We ran r2SCAN meta-GGA on Al11O15N in P1 (remark: signs depend on the cell's orientation) and found that its Pockels tensor component r12 (electronic part) is 0.06 pm/V, its Pockels tensor component r33 (electronic part) is 0.08 pm/V, its Pockels tensor component r61 (electronic part) is 0.06 pm/V, its Pockels tensor component r43 (electronic part) is -0.04 pm/V, its Pockels tensor component r22 (electronic part) is 0.02 pm/V and its Pockels tensor component r51 (electronic part) is -0.02 pm/V.
We ran r2SCAN meta-GGA on Ag2TiTeO6 in R3 (remark: signs depend on the cell's orientation) and found that its Pockels tensor component r22 (electronic part) is -0.30 pm/V, its Pockels tensor component r33 (electronic part) is 1.20 pm/V, its Pockels tensor component r51 (electronic part) is 0.66 pm/V, its Pockels tensor component r11 (electronic part) is 0.38 pm/V, its Pockels tensor component r41 (electronic part) is 0.00 pm/V and its Pockels tensor component r13 (electronic part) is 0.59 pm/V.
We ran r2SCAN meta-GGA on PbTeO3 in P41 (remark: signs depend on the cell's orientation) and found that its Pockels tensor component r33 (electronic part) is 0.08 pm/V, its Pockels tensor component r13 (electronic part) is 0.15 pm/V, its Pockels tensor component r51 (electronic part) is 0.16 pm/V and its Pockels tensor component r41 (electronic part) is 0.00 pm/V.
We ran r2SCAN meta-GGA on ordered Ga0.5Al0.5N in P3m1 (remark: signs depend on the cell's orientation) and found that its Pockels tensor component r33 (electronic part) is 0.07 pm/V, its Pockels tensor component r13 (electronic part) is 0.11 pm/V, its Pockels tensor component r51 (electronic part) is 0.11 pm/V and its Pockels tensor component r22 (electronic part) is -0.26 pm/V.
We ran r2SCAN and r2SCAN+rVV10 on MgAl2Te4 in I-4 (remark: signs depend on the cell's orientation) and found that its Pockels tensor component r41 (electronic part) is -2.67 pm/V, its Pockels tensor component r63 (electronic part) is -2.76 pm/V, its Pockels tensor component r13 (electronic part) is 0.70 pm/V and its Pockels tensor component r51 (electronic part) is 0.68 pm/V.
We ran r2SCAN meta-GGA on weberite-type Y3TaO7 in C2221 (remark: signs depend on the cell's orientation) and found that its Pockels tensor component r41 (electronic part) is 0.04 pm/V, its Pockels tensor component r63 (electronic part) is 0.03 pm/V and its Pockels tensor component r52 (electronic part) is 0.04 pm/V.
We ran r2SCAN and r2SCAN+rVV10 on Tl3TaSe4 in I-43m (remark: signs depend on the cell's orientation) and found that its Pockels tensor component r41 (electronic part) is -1.00 pm/V.
We ran r2SCAN meta-GGA on beta-B2O3 in Cmc21 (remark: signs depend on the cell's orientation) and found that its Pockels tensor component r13 (electronic part) is 0.34 pm/V, its Pockels tensor component r33 (electronic part) is -0.47 pm/V, its Pockels tensor component r51 (electronic part) is 0.34 pm/V, its Pockels tensor component r23 (electronic part) is 0.30 pm/V and its Pockels tensor component r42 (electronic part) is 0.29 pm/V.
When wurtzite-derived Mg2PN3 is calculated with r2SCAN meta-GGA (remark: signs depend on the cell's orientation), the Pockels tensor component r33 (electronic part) is 0.06 pm/V, the Pockels tensor component r13 (electronic part) is -0.23 pm/V, the Pockels tensor component r42 (electronic part) is -0.33 pm/V, the Pockels tensor component r23 (electronic part) is -0.34 pm/V and the Pockels tensor component r51 (electronic part) is -0.23 pm/V.
When SrGeTeO6 in P312 is calculated with r2SCAN meta-GGA (remark: signs depend on the cell's orientation), the Pockels tensor component r22 (electronic part) is 0.41 pm/V and the Pockels tensor component r41 (electronic part) is 0.00 pm/V.
When TbInO3 in P63cm is calculated with r2SCAN meta-GGA (remark: signs depend on the cell's orientation), the Pockels tensor component r33 (electronic part) is -0.13 pm/V, the Pockels tensor component r51 (electronic part) is 0.19 pm/V and the Pockels tensor component r13 (electronic part) is 0.19 pm/V.
We ran r2SCAN meta-GGA on BaSi7N10 in Pc (remark: signs depend on the cell's orientation) and found that its Pockels tensor component r62 (electronic part) is -0.16 pm/V, its Pockels tensor component r23 (electronic part) is -0.06 pm/V, its Pockels tensor component r13 (electronic part) is 0.22 pm/V, its Pockels tensor component r33 (electronic part) is -0.02 pm/V, its Pockels tensor component r53 (electronic part) is 0.19 pm/V and its Pockels tensor component r51 (electronic part) is 0.22 pm/V.
We ran r2SCAN and r2SCAN+rVV10 on Ag3TaSe2S2 in Cmm2 (remark: signs depend on the cell's orientation) and found that its Pockels tensor component r33 (electronic part) is 0.87 pm/V, its Pockels tensor component r51 (electronic part) is -0.66 pm/V, its Pockels tensor component r23 (electronic part) is 0.40 pm/V, its Pockels tensor component r13 (electronic part) is -0.66 pm/V and its Pockels tensor component r42 (electronic part) is 0.41 pm/V.
When In3ZrF7 in P1 is calculated with r2SCAN and r2SCAN+rVV10 (remark: signs depend on the cell's orientation), the Pockels tensor component r11 (electronic part) is -1.72 pm/V, the Pockels tensor component r53 (electronic part) is 0.22 pm/V, the Pockels tensor component r63 (electronic part) is -0.82 pm/V, the Pockels tensor component r23 (electronic part) is 0.31 pm/V, the Pockels tensor component r52 (electronic part) is -0.80 pm/V and the Pockels tensor component r13 (electronic part) is 0.85 pm/V.
We ran r2SCAN and r2SCAN+rVV10 on α-HIO3 (remark: signs depend on the cell's orientation) and found that its Pockels tensor component r52 (electronic part) is -1.72 pm/V, its Pockels tensor component r63 (electronic part) is -1.63 pm/V and its Pockels tensor component r41 (electronic part) is -1.45 pm/V.
When Ag2HgSiSeS3 in Cm is calculated with r2SCAN meta-GGA (remark: signs depend on the cell's orientation), the Pockels tensor component r11 (electronic part) is -3.19 pm/V, the Pockels tensor component r42 (electronic part) is 1.34 pm/V, the Pockels tensor component r13 (electronic part) is -1.80 pm/V, the Pockels tensor component r23 (electronic part) is 1.26 pm/V, the Pockels tensor component r51 (electronic part) is -2.05 pm/V and the Pockels tensor component r31 (electronic part) is -2.48 pm/V.